| compound | space group | case | observed | functional | result |
|---|---|---|---|---|---|
| Mg3IrAu2 | P4/mmm | - | - | r²SCAN | a-axis length 3.135 Å; c 10.09 Å; theoretical density 11.04 g/cm³; mean NN distance 2.756 Å; minimum interatomic distance 2.674 Å |
| ScAg5 | P4/mmm | Zn substituting for Ag (next to 9 Ag and 1 Sc), 1 in 20 | - | r²SCAN | a-axis length 3.430 Å; c 9.173 Å; doped-site bond distance d_avg, averaged over the 10 nearest neighbours 2.844 Å; relative variation of the volume per atom -0.727 % |
| Ga8As3Sb5 | P1 | - | - | r²SCAN | a-axis length 4.219 Å; cell length b 7.308 Å; c 13.98 Å |
| Ba3YNb2O9 | P-3m1 | - | - | GGA-PBEsol | a-axis length 5.880 Å; c 7.219 Å |
| VWMoGe6 | Fmm2 | - | - | r²SCAN | a-axis length 4.670 Å; cell length b 8.190 Å; c 14.00 Å; theoretical density 9.505 g/cm³; mean NN distance 2.660 Å; minimum interatomic distance 2.649 Å |
| rock-salt MgS | - | - | a = 5.2 Å (cubic, 298 K), density 2.68 g/cm³ (cubic, 298 K) | GGA-PBEsol | a-axis length 5.179 Å; theoretical density 2.696 g/cm³; mean NN distance 2.589 Å; average distance from S to its 6 nearest neighbors 2.589 Å |
| LaAg5 | P6/mmm | Pt substituting for Ag (6-fold site), 1 in 30 | - | r²SCAN | a-axis length 5.588 Å; c 4.694 Å; doped-site bond distance d_avg, averaged over the 6 nearest neighbours 2.826 Å; relative variation of the volume per atom -0.395 % |
| In3GaAs3Sb | Pm | Zn on the In site (next to 2 As and 2 Sb), 1 in 12 | - | r²SCAN | a-axis length 7.497 Å; cell length b 4.240 Å; c 7.521 Å; doped-site bond distance d_avg, averaged over the 4 nearest neighbours 2.531 Å; relative variation of the volume per atom -1.890 % |
| NbRuSi | P-62m | - | - | r²SCAN | a-axis length 6.371 Å; c 3.764 Å; theoretical density 8.362 g/cm³; mean NN distance 2.524 Å; average distance from Ru to its 12 nearest neighbors 2.742 Å |
| PtTeSe4 | C2/m | As on the Se site (2-fold site), 1 in 24 | - | rVV10 | a-axis length 12.30 Å; cell length b 3.910 Å; c 7.136 Å; doped-site bond distance d_avg, averaged over the 2 nearest neighbours 2.566 Å; relative variation of the volume per atom -0.227 % |
| HgS | P4_2/mnm | - | - | r²SCAN | a-axis length 7.199 Å; c 4.220 Å |
| Pb3Sn2S5 | C2/m | P substituting for S (next to 6 Pb), 1 in 15 | - | r²SCAN | a-axis length 7.233 Å; cell length b 20.91 Å; c 4.157 Å; doped-site bond distance d_avg, averaged over the 6 nearest neighbours 2.878 Å; relative variation of the volume per atom -0.891 % |
| Nb6MoRu | Pm-3 | Ti on the Nb site, 1 in 24 | - | r²SCAN | a-axis length 5.169 Å; doped-site bond distance d_avg, averaged over the 14 nearest neighbours 2.995 Å; relative variation of the volume per atom -0.313 % |
| CaTeO4 | Pbcn | Cu on the Ca site, 1 in 8 | - | r²SCAN | a-axis length 5.175 Å; cell length b 12.57 Å; c 5.006 Å; doped-site bond distance d_avg, averaged over the 6 nearest neighbours 2.262 Å; relative variation of the volume per atom -1.993 % |
| AlB2-type NbB2 | - | Y on the Nb site, 12.5% Y | - | r²SCAN | a-axis length 3.118 Å; c 3.387 Å; doped-site bond distance d_avg, averaged over the 12 nearest neighbours 2.511 Å; relative variation of the volume per atom 2.956 % |
| 3C-SiC | F-43m | Nb substituting for Si, 1 in 27 | - | r²SCAN | a-axis length 4.376 Å; doped-site bond distance d_avg, averaged over the 4 nearest neighbours 2.033 Å; relative variation of the volume per atom 1.353 % |